Compound; Space group; Theory; G_VRH [GPa]; Hill-averaged Young's modulus [GPa]; Second-order elastic constant C11 [GPa]; Second-order elastic constant C12 [GPa]; Second-order elastic constant C44 [GPa]; ω_max(Γ) of the simulation cell [cm^-1]
cubic RuPt7Al8; Pm-3m; PET-OMat-S (machine-learned potential); 34.97; 98.76; 197.6; 181.4; 81.78; 350.4